Benchmark for half-Heusler TiRhSb

### Lattice constant a
| source | value | notes |
|---|---|---|
| r2SCAN | 6.105 Å | calculated |
| PBEsol | 6.067 Å | calculated |
| measured | 6.088 Å | MgAgAs type |